Computed values

## W$_{3}$Mo$_{2}$C$_{5}$ (P$\bar{6}$m2)
SevenNet-0 (machine-learned potential) results
wavenumber of the lowest-lying optical phonon at the Brillouin zone centre (negative if imaginary): 64.59 cm-1

## Cd2HgZnS4 (Cm)
Stillinger-Weber (force field) results
Voigt–Reuss–Hill shear modulus: 30.97 GPa
polycrystalline Young's modulus (Hill): 80.19 GPa
VRH Poisson's ratio: 0.294
longitudinal acoustic velocity (polycrystalline average): 4.417 km/s
transverse acoustic velocity v$_{T}$ in polycrystalline form: 2.384 km/s
Debye temperature from elastic constants: 276.3 K

## AuNCO (Cmcm), at the lattice parameters of AgNCO
evGW0@PBEsol results
computed minimum direct energy gap: 1.986 eV

## Sc$_{4}$S (R$\bar{3}$m), under 1 GPa pressure
GGA-PBEsol results
electronic density of states near the Fermi level (within about 0.2 eV): 1.301 states/eV per atom

## SrMgAg$_{2}$ (R$\bar{3}$m)
GGA-PBEsol results
wavenumber of the lowest-lying optical phonon at the Brillouin zone centre (negative if imaginary): 84.66 cm-1
phonon resistivity ρ$_{ph}$ perpendicular to c at T = 300 K: 6.616 μΩ·cm
c-axis electron-phonon resistivity at 300 K: 17.35 μΩ·cm
electron-phonon interaction constant lambda: 0.265
mean free path of electrons at 300 K: 16.02 nm

## FeGa (Pm-3m), on the lattice of FeAl
r²SCAN results
remark: without LO-TO splitting
maximum zone-center phonon frequency (no LO-TO splitting): 284 cm-1

## Cu$_{2}$MoBr$_{6}$ (R$\bar{3}$), (0001) biaxial strain, ε = -2.4%
rVV10 results
wavenumber of the lowest-lying optical phonon at the Brillouin zone centre (negative if imaginary): 40.14 cm-1

## MoAs (P$\bar{6}$m2), -3% strain applied along the [0001] axis
r²SCAN results
resistivity ρ at 300 K: 13.9 μΩ·cm

## Mg$_{2}$La$_{2}$Ag$_{3}$AuIn$_{2}$ (C2)
HSE results
computed bandgap energy: 0.00 eV

## AgBiW$_{2}$O$_{8}$ (I$\bar{4}$)
GGA-PBEsol results
remark: without LO-TO splitting
maximum zone-center phonon frequency (no LO-TO splitting): 883 cm-1

## TiS (P63/mmc), -0.8% biaxial strain in the (10-10) plane
HSE results
computed bandgap energy: 0.00 eV

## Pt4PdAu (P2/m)
r²SCAN results
electronic density of states near the Fermi level (within about 0.4 eV): 1.275 states/eV per atom
highest phonon frequency at q = 0 for the cell used in the calculation: 198.7 cm-1
mixing energy relative to Pt$_{2}$Pd and Pt$_{2}$Au in the I4/mmm structure: -8.207 meV per atom

## Be$_{2}$Cd$_{2}$STe$_{3}$ (Pmm2)
GGA-PBEsol results
enthalpy of formation: -0.38 eV atom⁻¹

## Al2AsSb (P-4m2)
GGA-PBEsol results
K$_{0}$: 62 GPa

## HgI$_{2}$Br (P1)
r2SCAN+D3(BJ) results
electron effective mass m*: 0.70 mₑ

## In3GaAsN2Sb (Cm)
r²SCAN results
average distance between As and its 4 nearest neighbours: 2.587 angstrom
average distance between N and its 4 nearest neighbours: 2.192 angstrom